DFT results

Calculations on cleavage along a (111) plane decorated with H interstitials in copper (Cu) (Fm-3m, cubic) (36.17 H atoms/nm² (2 per primitive in-plane cell), charge-neutral supercell, cleaved between atomic layers 2.06 Å apart) with r2SCAN (remark: the guests by themselves already part the crystal) yield a change in the relaxed work of separation per H atom (its segregation energy from the crystal to the new surface, negative if it embrittles) of -0.53 eV and a relative change in the relaxed work of separation (from the pure crystal's) of -97.3 %.
With HSE06 on r²SCAN geometries, we obtain for cleavage along a (111) plane decorated with H interstitials in silicon (Si) (Fd-3m, cubic) (7.8 H atoms/nm² (1 per primitive in-plane cell), charge-neutral supercell, cleaved between atomic layers 2.36 Å apart) (remark: not checked against measurements; the guests' form in the crystal is probably only metastable) a change in the relaxed work of separation per H atom (its segregation energy from the crystal to the new surface, negative if it embrittles) of -2.61 eV, a relative change in the relaxed work of separation (from the pure crystal's) of -101.9 % and a relaxed work of separation (both faces together) of -0.062 J/m².
With r2SCAN, we obtain for cleavage along a (10-10) plane decorated with H interstitials in aluminum nitride (AlN) (P6_3mc, hexagonal) (WZ phase, H coverage of the plane 6.47 nm⁻² = 1 per 1×1 surface cell, cell charge q = 0, interlayer distance at the cut 1.79 Å, both surfaces Al–N terminated) (remark: not checked against measurements; may depend on the slab's thickness) a change in the relaxed work of separation per H atom (its segregation energy from the crystal to the new surface, negative if it embrittles) of -3.08 eV, a relative change in the relaxed work of separation (from the pure crystal's) of -65.9 % and a relaxed work of separation (both faces together) of 1.65 J/m².
Calculations on cleavage through a sheet of interstitial H in the (0001) plane of Co (P63/mmc) (38.25 H per nm² or 2 per primitive cell of the plane, neutral cell, cut between atomic planes 1.98 Å apart) with r²SCAN+rVV10 on rescaled PBEsol geometries yield a change in the relaxed work of separation per H atom (its segregation energy from the crystal to the new surface, negative if it embrittles) of -0.61 eV and a relative change in the relaxed work of separation (from the pure crystal's) of -72.5 %.
Calculations on cleavage along a (10-10) plane decorated with H interstitials in silicon nitride (Si3N4) (P6_3/m, hexagonal) (β-Si3N4 type, H coverage of the cleavage plane 9.06 atoms/nm² (2 per primitive 1×1 cell), neutral supercell, cleavage between atomic layers 1.24 Å apart, Si termination on both faces) with HSE06 on r²SCAN geometries (remark: not checked against measurements; may depend on the slab's thickness) yield a change in the relaxed work of separation per H atom (its segregation energy from the crystal to the new surface, negative if it embrittles) of -2.81 eV, a relative change in the relaxed work of separation (from the pure crystal's) of -84.7 % and a relaxed work of separation (both faces together) of 0.735 J/m².